Calculated properties

V$_{3}$Nb$_{2}$Cr$_{2}$ in C2/m, monoclinic was studied in MACE-MPA-0 (machine-learned potential), where its VRH shear modulus G equals 41.27 GPa, its VRH-averaged elastic modulus E equals 115.6 GPa, its highest phonon frequency at q = 0 for the cell used in the calculation equals 281.3 cm⁻¹, its ν$_{H}$ equals 0.401, its polycrystalline longitudinal sound velocity equals 5.830 km s⁻¹ and its transverse sound velocity v$_{t}$ of the polycrystalline aggregate equals 2.370 km s⁻¹.
Within hybrid DFT (HSE06), NbPt$_{3}$ in P2$_{1}$/m, monoclinic is found to have a N(E) within ~0.4 eV of E$_{F}$ of 0.323 states/eV per atom.
Within hybrid DFT (HSE06), a (10$\bar{1}$0) slab of CoAg$_{2}$Cu$_{3}$ in P$\bar{3}$m1, trigonal (4.6 Å film) (remark: doubtful: the cells may be in different spin or electronic states, so their differences needn't come from the stated change) is found to have a N(E) within ~0.2 eV of E$_{F}$ of 0.237 states/eV per atom, a spin polarization P close to the Fermi level of 3.35 % and a maximum atom-resolved spin moment of 2.037 μB.
A Rb dopant on a K site in KTe$_{3}$O$_{6}$F in R$\bar{3}$, rhombohedral (1 in 4) was studied in RS-DDH, where its calculated largest gap near E$_{F}$ equals 5.286 eV and its calculated energy of the lowest unoccupied state relative to the highest occupied state equals 5.286 eV.
Within DFT-PBEsol, Ru substituting for Si in K2NiF4-type Ca2SiO4 in I4/mmm (1 in 5) (remark: doubtful: the cell isn't fully relaxed) is found to have a total magnetic moment per cell of 2 μB and a maximum atom-resolved spin moment of 1.079 μB.
A neutral S vacancy defect (site 1 of 2) in VS$_{2}$N$_{3}$Br$_{2}$ in P$\bar{1}$, triclinic (32-atom cell) was studied in HSE06+D3(BJ), where its total magnetic moment per cell equals 2 μB.
Y$_{3}$LuSc$_{4}$In$_{2}$N$_{10}$ in C2, monoclinic was studied in MACE-MPA-0 (machine-learned potential), where its average volume per atom equals 13 Å^3/atom.
A sheet of NbReS4 in P-1 (1 layer) was studied in MVS, where its E$_{vac}$ − E$_{CBM}$ equals 6.1 eV.
Ba$_{4}$AgAuO$_{4}$F$_{2}$ in C2/m, monoclinic was studied in DFT (r2SCAN) (remark: doubtful), where its electron effective mass m* equals 0.91 m₀.
Within GAM, TaNbFe$_{2}$Co$_{2}$Ga$_{2}$ in P$\bar{4}$m2, tetragonal is found to have a calculated E$_{gap}$ of 0.0 eV.
A (1 1 0) slab of Co$_{4}$Ni in I4/m, tetragonal (11.6 Å film) was studied in DFT-PBEsol, where its surface energy σ equals 3.1 J/m2.
A neutral native Nb interstitial in Ti$_{2}$TaNbC$_{3}$ in R3m, rhombohedral (28-atom cell, from the pure elements) was studied in PET-MAD-S 1.6 (machine-learned potential) (remark: doubtful), where its formation energy E$_{f}$ equals 5.3 eV.
Within hybrid DFT (HSE06), HfIr2Ga in Fmmm is found to have an elastic-constant Debye temperature T$_{D}$ of 341.5 K.
Ba2Au6Ge3 in P31m was studied in DFT (r2SCAN), where its cell length a equals 7.965 Å and its unit-cell edge length c equals 4.656 Å.
Within DFT (LDA), a Zr dopant on a Hf site in Ca$_{3}$HfPd$_{4}$ in P4/mmm, tetragonal (1 in 4) (remark: doubtful: it includes the strain energy of another functional's geometry) is found to have a ΔE$_{sub}$ of 0.1 eV.
The (110) surface of CaZnP in C2/m (14.9 Å film) was studied in BEEF-vdW (remark: doubtful: it includes the strain energy of another functional's geometry), where its surface energy σ equals 1.0 J/m2.
BaCa$_{3}$Zn$_{4}$Sn$_{4}$ in C2/m, monoclinic was studied in optB88-vdW, where its N(E) within ~0.4 eV of E$_{F}$ equals 0.244 states/eV per atom.
A (0 0 1) slab of Y$_{4}$RhNi in C2/c, monoclinic (5.0 Å film) was studied in hybrid DFT (HSE06), where its vacuum work function equals 2.9 eV.
An Y dopant on a Mg site (4-fold site) in dimagnesium silicate in Cmc2$_{1}$, orthorhombic (1 in 12) was studied in optB88-vdW (remark: doubtful: it includes the strain energy of another functional's geometry), where its ΔE$_{sub}$ equals 1.2 eV.
Within hybrid DFT (HSE06), a (1 0 0) slab of CaAg$_{2}$SiSe$_{4}$ in I222, orthorhombic (7.0 Å film) is found to have an ionization potential of 6.2 eV.
AgAuCuSn in P3m1, trigonal was studied in PET-OMat-S (machine-learned potential), where its heat of formation equals 0.0 eV/atom.
A neutral Cu vacancy defect in PdCuGaO$_{4}$ in Imma, orthorhombic (28-atom cell) was studied in DFT (r2SCAN), where its average outward displacement of the defect's nearest neighbors equals 0.067 Å and its maximum host-atom displacement equals 0.082 Å.
A sheet of InS was studied in DFT (r2SCAN), where its hole effective mass m$_{h}$* harmonically averaged over directions equals 4.092 m₀.
rhombohedral perovskite lanthanum manganese oxide was studied in r²SCAN+rVV10, where its net spin moment equals 0.8 μB/atom.